DFT-r2SCAN predicts that Ti$_{8}$CdCu$_{3}$ (space group C2/m, #12) (remark: doubtful: the cell and its end members may not have kept one structure) has a mixing energy relative to Ti$_{2}$Cu and Ti$_{2}$Cd in the I4/mmm structure of 39.41 meV atom⁻¹.